* tetragonal cobalt dichloride [I4<sub>1</sub>/amd]: r2SCAN+rVV10 magnetic moment per atom 1.00 μ_B/atom
* orthorhombic NaFe<sub>4</sub>O<sub>2</sub>N<sub>3</sub> [Cmc2<sub>1</sub>]: r2SCAN meta-GGA cell volume per atom 12.0 Å3/atom
* tetragonal Ti<sub>2</sub>RuAu<sub>2</sub> [I4/mmm], treated as non-magnetic: r2SCAN meta-GGA density ρ 12.37 g/cc, cohesive energy E<sub>c</sub> 5.02 eV atom⁻¹, N(E<sub>F</sub>) 0.775 per eV per atom
* ThNi3Pt2 [Cmmm]: r2SCAN meta-GGA magnetic moment per atom 0.21 μ_B/atom